[rev-vdW-DF2] reaction Ir(cod)(Cp)* → Ir(cyclo[CCH2CH2CHCHCH2CH2CH])(Cp)* + H* on Ir(100), cod: 1,5-cyclooctadiene: C-H distance in the transition state (breaking bond) = 1.61 Å, magnitude of the transition state's imaginary frequency (rigid slab) = 945 cm-1, net Bader charge on the adsorbate in the transition state = 0.24 e, zero-point correction to the forward barrier = -0.18 eV